Computed values

Formula & Symmetry & Method & Strongest infrared line [cm-1] & Strongest infrared line's intensity [km/mol] & Total infrared intensity [km/mol] & Highest polar longitudinal frequency [cm-1] \\
\hline
Al$_{4}$SrS$_{7}$ & Pmn2$_{1}$ & r²SCAN & 421 & 764 & 5365 & 552 \\
Ag2Al2TeSe3 & C2 & r2SCAN+rVV10 and r2SCAN & 313 & 471 & 1997 & 382 \\
Al4SiO8 & C2/m & r²SCAN & 682 & 2135 & 10509 & 994 \\
SrPdPt2O6 & Cmmm & r²SCAN & 618 & 1509 & 4397 & 668 \\
Ba3Te2Se & P-3m1 & r2SCAN+rVV10 and r2SCAN & 104 & 438 & 952 & 154 \\
MgCrTiP$_{3}$O$_{12}$ & R3c & r2SCAN+U and HSE06 & 929 & 3981 & 20600 & 1286 \\
orthorhombic AlCsH$_{4}$ & - & r²SCAN & 719 & 932 & 5215 & 1807 \\
Mo$_{2}$DyCsO$_{8}$ & P2/c & r²SCAN & 766 & 2367 & 8362 & 966 \\
SnSiSe$_{4}$ & P-42c & r2SCAN+rVV10 and r2SCAN & 396 & 537 & 1524 & 467 \\
K3MnCrO8 & R3m & r²SCAN & 904 & 1402 & 4178 & 1027 \\
CuZrF6·4H2O & P21/c & r2SCAN+rVV10 and HSE06 & 3445 & 2797 & 14420 & 3577 \\
Hf$_{3}$Gd$_{4}$O$_{12}$ & P-1 & r2SCAN and HSE06 & 258 & 2568 & 17869 & 729 \\
V$_{3}$CaO$_{5}$ & P2$_{1}$/m & r2SCAN+U and HSE06 & 462 & 2055 & 10433 & 753 \\
double perovskite NdSr$_{2}$SbO$_{6}$ & - & r²SCAN & 354 & 976 & 7950 & 693 \\
MgBe2P2 & P-3m1 & r²SCAN & 499 & 1719 & 3557 & 571 \\
BaSnO$_{6}$H$_{6}$ & P2$_{1}$/c & r²SCAN & 3299 & 1419 & 9210 & 3784 \\
Nb$_{2}$Ni$_{4}$O$_{9}$ & Pbcn & r2SCAN+U and HSE06 & 639 & 1696 & 13824 & 868 \\
TlNO$_{2}$ & P3$_{1}$21 & r²SCAN & 1223 & 1101 & 1980 & 1322 \\
Bi$_{2}$NdO$_{4}$Cl & P4/mmm & r²SCAN & 271 & 4635 & 7139 & 529 \\
NbFeBa$_{2}$O$_{6}$ & Fm-3m & r2SCAN+U and HSE06 & 165 & 9604 & 15405 & 692 \\
Ba2CaCu2ZnO6 & P4/mmm & r2SCAN and HSE06 & 574 & 2269 & 6558 & 816 \\
stannite-type SnFeAg$_{2}$S$_{4}$ & - & r2SCAN and PBEsol+U & 315 & 639 & 1472 & 334 \\
AlAuHf & F-43m & r²SCAN & 163 & 275 & 378 & 262 \\
beta-LiNaSO$_{4}$ & P31c & r²SCAN & 1113 & 982 & 3261 & 1217 \\